| formula | functional | TS N···H distance (bond cleavage) [angstrom] | H-O separation at the saddle point for the nascent bond [angstrom] | modulus of the imaginary harmonic frequency of the transition structure on a rigid slab [1/cm] | net Bader charge on the adsorbate in the activated complex [e] | ΔZPE‡ (forward) [eV] |
|---|---|---|---|---|---|---|
| NH3* + O* → NH2* + OH* step on the (001) facet of the η2 phase of CuAl with Al/Cu termination, Miller indices referred to axes b < c < a | rev-vdW-DF2 | 1.44 | 1.14 | 413 | -1.71 | -0.12 |